formula	symmetry	system	functional	result
cubic GaAs	-	Ti at an interstitial site (Ti_i), charge state +1, 3 unpaired electrons	HSE06	diagonal element of the isotropic on-site force-constant matrix of Ti 7.7 eV/Å²
bixbyite In2O3	No. 206	Al–Mo defect pair (AlIn–MoIn), charge +1, spin 1, on the In site with 6 O at a mean 2.18 Å and the In site with 6 O at a mean 2.19 Å, about C1 symmetry, nucleus: In with 6 O at 2.16 to 2.28 Å, 3.38 Å from the atom with the most spin	HSE06	¹¹⁵In nuclear quadrupole coupling constant 181 MHz; η 0.26; N↑ − N↓ in the atom's Voronoi cell 0.010 electrons; site-projected net spin of s character (PAW sphere) 0.008 electrons; l = 1 component of the spin population in the atom's PAW sphere 0.003 electrons; integrated d spin density inside the atomic PAW sphere 0.001 electrons